Computed values

Compound & Case & Theory & Remark & E_b,H (positive if bound) w.r.t. interstitial H 5.3 Å into GaN at E_F = E_V(GaN) [eV] & Binding energy (positive if bound) relative to interstitial H 5.3 Å into the GaN, Fermi level at mid-gap of GaN [eV] & E_bind(H) w.r.t. H_i 5.3 Å into GaN, positive if bound, E_F at CBM(GaN) [eV] \\
\hline
an N dangling bond (backed by three Ga) with added H near the interface of Si3N4 on GaN(1-100) & 1.1 Å into the GaN from interface 2 & r²SCAN & one site in one model; a lower structure may be missing; not checked against measurements & 2.22 & 3.27 & 2.91 \\